| Compound | Symmetry | Theory | Theoretical VBM–CBM gap [eV] | experimental value |
|---|---|---|---|---|
| FePd3 | P4/mmm | r2SCAN-L | 0.00 | FePd3 (Pm-3m): band gap = 0 eV (a metal, no gap) |